Simulation summary

With PBEsol on HSE06 geometries, we obtain for the calcium-scandium pair (Ca_Al–Sc_Al) in wurtzite aluminium nitride (P6₃mc, #186) (charge 0, spin 1/2, about C1 symmetry, nucleus: Al with 4 N at 1.86 to 1.90 Å, 1.9 Å from the atom with the most spin) a ²⁷Al nuclear quadrupole coupling constant (NQCC) of 5.03 MHz and a Voronoi spin population of the atom of -0.002 electrons.